First-principles data

Within PBE+D3(BJ), Sb2AlAs3 [I-4m2] is found to have a formation energy per atom of 0.2 eV per atom.
K2AuGaH6 [Fm-3m] (at 3 GPa) was studied in PET-OMAD-S (machine-learned potential), where its average volume per atom equals 11 A^3/atom.